Computed values

With HSE, we obtain for interstitial C in α-Al2O3 (R-3c) (net spin 1 μB at charge +3 and 0 μB at charge +2) (remark: the same atoms are lower as another defect; such energies were too low in their lab check) a vertical PL energy, conduction band electron captured by the defect at q = +3 of 3.00 eV, a vertical defect-to-conduction-band transition energy, initial charge +2 of 8.08 eV and a vertical photoionization energy for hole emission from charge state +3 of 5.12 eV.